First-principles data

Co6RhMo in P4/mmm | DFT (LDA) | net spin moment: 0.50 Bohr magnetons per atom
AuScSr2O6 in Fm-3m, at 9 GPa | DFT-HSE06 | calculated Eg (direct): 3.532 eV
Sn4Ti6Zr in R-3m | DFT (LDA) | DOS near EF (about ±0.4 eV): 1.089 states/eV per atom
Sc2Ba2O5 in C2/m | DFT-HSE06 | onset energy of strong light absorption (abs. coeff. 10/μm): 5.894 eV | optical reflectance for 589 nm light: 10.26 % | n(589 nm): 1.942 | k at 589 nm: 0.000 | n(193 nm): 2.591 | k at 193 nm: 0.378